{"formula": "AlB2-type HfB2", "sg": "P6/mmm", "case": "Mg substituting for Hf, 12.5% Mg", "xc": "r²SCAN", "lattice constant a [Å]": 3.126, "lattice constant c [Å]": 3.485, "mean distance from the doped site to its 12 nearest neighbours [Å]": 2.503, "change in volume per atom [%]": -0.284}
{"formula": "SnPtS₂Se₂", "sg": "P3m1, no. 156", "xc": "PBE+D3(BJ)", "lattice constant a [Å]": 3.707, "lattice constant c [Å]": 11.08}